formula & system & functional & remark & quadrupole coupling C_Q of ⁷¹Ga [MHz] \\
\hline
a-InGaZnO4 model prepared by cooling at 3 K/ps & Ga atom (bonded to 4 O; 3.41 Å from the defect) at interstitial H (charge -1; as H on metal; nearest metals Ga at 1.6 Å, Zn at 2.0 Å, Zn at 2.4 Å, Ga at 3.1 Å and Zn at 3.1 Å) & HSE06 on r²SCAN geometries & such values missed their lab check; a learned potential made the glass; usually not the lowest form at this charge & -14.7 \\